Q: What does r2SCAN with the gap of HSE06, with independent particles give for Li₆Mg₂CdSi₃Te₁₂ (space group I4̄, #82)?
A: The optical constant k of the film at 248 nm is 1.58 and the real part of the film's complex refractive index at 248 nm is 2.78.

Task: estimate the r2SCAN+rVV10 result for BaNiO3-type BaZrSe₃.
Answer: magnetization M 0.00 μB per atom

Q: What does r2SCAN meta-GGA give for SrY₅P₂S₄ (space group P3̄m1, #164)?
A: The calculated density is 4.42 g/cm^3, the energy relative to the most stable decomposition products is 15 meV/atom, the cohesion energy is 5.62 eV atom⁻¹ and the electronic density of states at the Fermi level N(EF) is 0.32 per eV per atom.

Task: estimate the r2SCAN meta-GGA result for CsTaW₂N₆ (space group I4₁/amd, #141).
Answer: magnetization M 0.00 μB per atom

Q: What does HSE06 hybrid DFT give for Mg₃Al₂N₄ (space group P3̄m1, #164) (remark: without LO-TO splitting)?
A: The ω_max(Γ) is 911 cm^-1.

Task: estimate the r2SCAN meta-GGA result for BaLaTi₂O₅N (space group Pmc2₁, #26).
Answer: calculated density 6.17 g/cm^3, energy relative to the most stable decomposition products 18 meV/atom and cohesion energy 6.61 eV atom⁻¹

Q: What does r2SCAN+rVV10 give for the (212) surface of Ti5NbTe2 (space group P-4m2)?
A: The γ_surf is 1.68 J/m^2.

Task: estimate the r2SCANh result for Ca₅Ta₄O₁₅ (space group P3̄c1, #165).
Answer: volume 12.5 Å3/atom

Task: estimate the r2SCAN meta-GGA result for Heusler CuAuZn₂ (space group Fm3̄m, #225).
Answer: root mean square Fermi velocity 14.31 10⁵ m/s, plasma frequency ωp along a 9.37 eV, ωp,b 9.37 eV and c-axis plasma frequency 9.37 eV

Task: estimate the r2SCAN meta-GGA result for Cd₂ZnGa₃As₃S₃ (space group Pmm2, #25).
Answer: ΔHf -0.63 eV atom⁻¹

Task: estimate the r2SCAN meta-GGA result for tI-Na₂ZnSn₅.
Answer: calculated density 5.15 g/cm^3, energy relative to the most stable decomposition products -11 meV/atom and cohesion energy 2.63 eV atom⁻¹

Task: estimate the phonons at Γ and the response to a field (r2SCAN) result for Zr₃Pt₃Sb₄ (space group I4̄3d, #220).
Answer: static dielectric constant εs (AMSET input) 42.3 and polar phonon effective energy ħω_eff 18 meV